First-principles data

r2SCAN+rVV10 on rescaled rev-vdW-DF2 geometries gives carbon incorporated at one aluminum lattice site in the surface plane of Al-terminated gamma-phase TiAl(110) (planes indexed using the cell with four atoms, the carbon atom shifts off its site when relaxed) (remark: the same calculation in rev-vdW-DF2 missed its lab check on pure metals; the slab may have a lower magnetic state) a substitution energy (C taken from gaseous CH4 minus 2 H2, Al returned to solid Al) of 2.55 eV and a segregation energy (from the like site 5.5 Å deep, negative if this site is favored) of -0.90 eV.
PBE0-D3(BJ) on r2SCAN+rVV10 geometries predicts that the reaction Hf-O + NH3 → Hf-NH2 + H-O of one molecule with one Hf-O bond in amorphous HfO2 (at one 1.92 Å bond picked for a low transition state and for a low product, with the attacked Hf bonded to 7 O, and the leaving O to 2 Hf at an angle of 113° to the bond) (remark: the same calculation in r2SCAN+rVV10 missed its lab check on reaction energies; a learned potential made the glass; other bonds change too; the search is unsure in glasses with a metal; the attacked bond doesn't fully break) has a reaction energy (from the free gas and the empty glass, negative if favourable) of -0.54 eV.
r2SCAN+rVV10 gives Hf0.5Zr0.5O2:Ca (9.38 cat%) in the monoclinic P21/c phase with compensating V_O on 4.69% of sites (zero pressure, one Zr15Hf14Ca3O61 SQS) an effective coordination number of Ca of 6.3, a mean bond length of Ca of 2.323 Å, an effective coordination number of Hf of 6.4, a mean bond length of Hf of 2.114 Å, an effective coordination number of Zr of 6.5 and a mean bond length of Zr of 2.132 Å.
scalar-relativistic r2SCAN gives an isolated pair of neutral Be and Cu atoms (lowest electronic state found) an energy of the next electron configuration found above the lowest (0.125 Å apart) of 0.95 eV, an energy of the next electron configuration found above the lowest (0.15 Å apart) of 0.77 eV, an energy of the next electron configuration found above the lowest (0.2 Å apart) of 0.39 eV, an energy of the next electron configuration found above the lowest (0.25 Å apart) of 0.22 eV, an energy of the next electron configuration found above the lowest (0.3 Å apart) of 0.22 eV and an energy of the next electron configuration found above the lowest (0.35 Å apart) of 0.28 eV.